DFT results

r2SCAN-D4//ωB97X-D3(BJ) predicts that the gas-phase dissociation GaMe2(SH) → GaMe2 + SH (remark: not checked against measurements) has a bond dissociation energy at 0 K of 3.75 eV.
r2SCAN-D4//ωB97X-D3(BJ) predicts that the gas-phase dissociation SnMe(NH2) → SnMe + NH2 (remark: not checked against measurements) has a bond dissociation energy at 0 K of 3.12 eV.
B2GP-PLYP-D3(BJ)//ωB97X-D3(BJ) gives the gas-phase dissociation IrH(chd) → Ir(chd) + H (chd: 1,3-cyclohexadiene) (remark: not checked against measurements) a bond dissociation energy at 0 K of 3.73 eV.
PBE0-D3(BJ)//ωB97X-D3(BJ) predicts that the gas-phase dissociation Bi(vinyl) → Bi + C2H3 (remark: not checked against measurements) has a bond dissociation energy at 0 K of 2.18 eV.
PBE0-D3(BJ)//ωB97X-D3(BJ) predicts that the gas-phase dissociation SnMe2(tBu) → SnMe2 + tBu (remark: not checked against measurements) has a bond dissociation energy at 0 K of 1.23 eV.
PBE0-D3(BJ)//ωB97X-D3(BJ) gives CF₃OH → CF₃O + H (gas phase) (parent molecule: trifluoromethanol) (remark: not checked against measurements) a bond dissociation energy at 0 K of 4.86 eV.
CCSD(T)//ωB97X-D3(BJ) gives the gas-phase dissociation BMe2(OAc) → BMe2 + OAc (remark: not checked against measurements) a bond dissociation energy at 0 K of 5.78 eV.
B2GP-PLYP-D3(BJ)//ωB97X-D3(BJ) gives the gas-phase dissociation Hf(NMe2)(OMe) → Hf(OMe) + NMe2 (remark: not checked against measurements) a bond dissociation energy at 0 K of 3.99 eV.
CCSD(T)//ωB97X-D3(BJ) gives the gas-phase dissociation In(OiPr) → In + OiPr (remark: not checked against measurements) a bond dissociation energy at 0 K of 3.57 eV.
CCSD(T)//ωB97X-D3(BJ) gives the gas-phase dissociation tBuNHNH2 → (CH3)2CNHNH2 + CH3 (parent molecule: tert-butylhydrazine) (remark: not checked against measurements) a bond dissociation energy at 0 K of 3.49 eV.
B2GP-PLYP-D3(BJ)//ωB97X-D3(BJ) gives the fragmentation of CoF into cobalt and fluorine atoms in the vapor phase (remark: not checked against measurements; a ground state's spin is unsure) a bond dissociation energy at 0 K of 4.27 eV.
ωB97M-V//ωB97X-D3(BJ) gives GaH(NH₂) → Ga(NH₂) + H (gas phase) (remark: not checked against measurements) a bond dissociation energy at 0 K of 1.25 eV.
ωB97M-V//ωB97X-D3(BJ) predicts that SiH(OH) → Si(OH) + H (gas phase) (remark: not checked against measurements) has a bond dissociation energy at 0 K of 3.17 eV.
CCSD(T)//ωB97X-D3(BJ) predicts that the gas-phase dissociation Si2HCl5 → SiCl3SiHCl + Cl (parent molecule: pentachlorodisilane) (remark: not checked against measurements) has a bond dissociation energy at 0 K of 4.59 eV.
r2SCAN-D4//ωB97X-D3(BJ) gives the gas-phase dissociation Mo(NMe2)3 → Mo(NMe2)2 + NMe2 (remark: not checked against measurements) a bond dissociation energy at 0 K of 2.96 eV.
r2SCAN-D4//ωB97X-D3(BJ) predicts that the gas-phase dissociation C6HF5 → C6HF4 (SMILES Fc1[c]cc(F)c(F)c1F) + F (parent molecule: pentafluorobenzene) (remark: not checked against measurements) has a bond dissociation energy at 0 K of 5.17 eV.
r2SCAN-D4//ωB97X-D3(BJ) gives the reaction MoO₂(NH₂)₂(g) → MoO₂(NH₂)(g) + NH₂(g) (remark: not checked against measurements) a bond dissociation energy at 0 K of 3.75 eV.
B2GP-PLYP-D3(BJ)//ωB97X-D3(BJ) predicts that the gas-phase dissociation CHF=CH → C2HF + H (parent molecule: 2-fluorovinyl radical) (remark: not checked against measurements) has a bond dissociation energy at 0 K of 1.98 eV.
CCSD(T)//ωB97X-D3(BJ) predicts that TaClBr₂ → TaClBr + Br (gas phase) (remark: not checked against measurements; a ground state's spin is unsure) has a bond dissociation energy at 0 K of 3.99 eV.
B2GP-PLYP-D3(BJ)//ωB97X-D3(BJ) gives the gas-phase dissociation Mo(NtBu)F → MoF + NtBu (remark: not checked against measurements) a bond dissociation energy at 0 K of 5.13 eV.
ωB97M-V//ωB97X-D3(BJ) gives the gas-phase dissociation GeMe2Et → GeMe2 + C2H5 (remark: not checked against measurements; a structure keeps a stray imaginary mode) a bond dissociation energy at 0 K of 1.83 eV.
ωB97M-V//ωB97X-D3(BJ) predicts that CBr₂I₂ → CBr₂I + I (gas phase) (remark: not checked against measurements) has a bond dissociation energy at 0 K of 1.58 eV.
ωB97M-V//ωB97X-D3(BJ) predicts that the fragmentation of ClF into chlorine and fluorine atoms in the vapor phase (remark: not checked against measurements) has a bond dissociation energy at 0 K of 2.65 eV.
r2SCAN-D4//ωB97X-D3(BJ) predicts that SnFCl₂ → SnFCl + Cl (gas phase) (remark: not checked against measurements) has a bond dissociation energy at 0 K of 1.91 eV.
PBE0-D3(BJ)//ωB97X-D3(BJ) predicts that CuCl(PF₃) → Cu(PF₃) + Cl (gas phase) (remark: not checked against measurements) has a bond dissociation energy at 0 K of 4.90 eV.
r2SCAN-D4//ωB97X-D3(BJ) predicts that the gas-phase dissociation SiEtCl3 → SiCl3 + C2H5 (remark: not checked against measurements) has a bond dissociation energy at 0 K of 3.50 eV.
CCSD(T)//ωB97X-D3(BJ) gives the gas-phase dissociation MgMe(NH2) → MgMe + NH2 (remark: not checked against measurements) a bond dissociation energy at 0 K of 3.66 eV.
ωB97M-V//ωB97X-D3(BJ) gives the gas-phase dissociation NbF5(OH2) → NbF5 + H2O (remark: not checked against measurements) a bond dissociation energy at 0 K of 0.81 eV.
CCSD(T)//ωB97X-D3(BJ) gives NbOCl₃ → NbCl₃ + O (gas phase) (remark: not checked against measurements; some of this molecule's thresholds have a large triples correction) a bond dissociation energy at 0 K of 7.66 eV.
ωB97M-V//ωB97X-D3(BJ) predicts that the gas-phase dissociation Ru(OMe)3 → Ru(OMe)2 + OCH3 (remark: not checked against measurements) has a bond dissociation energy at 0 K of 2.75 eV.
ωB97M-V//ωB97X-D3(BJ) predicts that the gas-phase dissociation PtOBr → PtO + Br (remark: not checked against measurements; a ground state's spin is unsure; spin-contaminated) has a bond dissociation energy at 0 K of 2.75 eV.
PBE0-D3(BJ)//ωB97X-D3(BJ) predicts that the gas-phase dissociation TaCl4I → TaCl4 + I (remark: not checked against measurements; includes a large, rough spin-orbit shift) has a bond dissociation energy at 0 K of 2.21 eV.